When MnCuAl₂ in I4/mmm is calculated with r²SCAN, the largest atomic magnetic moment is 3.08 Bohr magnetons, the magnetization is 0.00 T, the absolute value of the spin polarization at EF is 0.00 % and the magnetic energy difference ΔE = E_other − EFM (lowest-energy other order) is -153 meV per magnetic atom.